{"compound": "non-crystalline Ga-Zn oxide of metal composition Ga:Zn = 5:1", "system": "Ga atom (bonded to 4 O; 3.22 Å from the defect) at an O vacancy with one H 2.1 Å away (charge -1; as H on metal; the missing O was bonded to 3 Ga; the metals nearest to the vacant site are Ga at 1.5 Å, Ga at 1.6 Å, Ga at 2.1 Å, Ga at 3.2 Å and Zn at 3.3 Å)", "method": "DFT-r2SCAN", "remark": "such values missed their lab check; a learned potential made the glass; metals trap two of the electrons; the sign means little, as η is near 1", "gallium-71 quadrupolar coupling C_Q [MHz]": 15.8, "EFG asymmetry parameter η": 0.94}